{"compound": "single arsenic vacancy near the interface of fully strained Al0.25Ga0.75As on (001)-oriented GaAs", "system": "7.8 Å into the Al0.25Ga0.75As from interface 2, at a site bonded to 1 Al + 3 Ga", "method": "HSE", "remark": "one site in one model; a metastable level; this method missed its lab check", "defect transition level (+3/+2) above E_V of GaAs [eV]": 0.02, "E_CBM(GaAs) − ε(+3/+2) [eV]": 1.23, "defect transition level (+3/+2) above E_V of Al0.25Ga0.75As [eV]": 0.16, "E_CBM(Al0.25Ga0.75As) − ε(+3/+2) [eV]": 1.41, "defect transition level (+1/0) above E_V of GaAs [eV]": 0.67, "E_CBM(GaAs) − ε(+1/0) [eV]": 0.58}
{"compound": "V_Ga near the HfO2/(110)-oriented GaAs interface", "system": "3.3 Å into the GaAs from interface 2, the lower (110) face of GaAs against HfO2, at a site bonded to 4 As", "method": "TASK", "remark": "one site in one model; the same calculation in HSE06 missed its lab check", "defect transition level (-2/-3) above E_V of GaAs [eV]": 0.57}
{"compound": "interstitial H near the interface of pseudomorphic In0.5Ga0.5P on GaAs(001)", "system": "7.1 Å into the GaAs from interface 1, bonded to 1 As + 1 Ga at charge +1, bonded to 1 Ga at charge -1", "method": "r²SCAN", "remark": "one site in one model; the same calculation in HSE06 missed its lab check", "defect transition level (+1/-1) above E_V of GaAs [eV]": 0.59}
{"compound": "H-decorated As vacancy near the Al2O3 interface on the As-terminated GaAs(001) surface", "system": "0.7 Å into the GaAs from interface 1, the upper As-terminated (001) face of GaAs against Al2O3", "method": "r²SCAN", "remark": "one site in one model; a metastable level in HSE06; the glass itself may hold the carrier; its depth differs with its charge; the same calculation in HSE06 missed its lab check", "defect transition level (+2/+1) above E_V of GaAs [eV]": 0.34}